magnesium germanium nitride (I4̄2d), (116) slab by r2SCAN+rVV10 (remark: may be polar) -> specific surface energy 2.64 J/m2